Simulation summary

PBEsol on HSE06 geometries run on α-alumina, C_O-La_Al complex, q = +1, S = 1/2, approximately C1 symmetry (remark: this charge is never the stable one) finished: total net spin on aluminum atoms = 0.11 electrons, total net spin on carbon atoms = 0.54 electrons, total net spin on lanthanum atoms = 0.02 electrons, total net spin on oxygen atoms = 0.32 electrons
DD-PBE0 on HSE06 geometries run on wurtzite aluminum nitride, C_N-Si_Al complex, spin-1/2 center with charge +1, near-Cs symmetry finished: total net spin on aluminum atoms = 0.12 electrons, total net spin on carbon atoms = 0.61 electrons, total net spin on nitrogen atoms = 0.27 electrons, total net spin on silicon atoms = 0.01 electrons